First-principles data

Calculations on Ti$_5$CN$_4$ [C2/m] with r2SCAN yield a bulk modulus B of 289 GPa.
Calculations on Sc$_3$PtCu$_2$ [P$\bar{3}$m1] with r2SCAN yield a bulk modulus B of 113 GPa.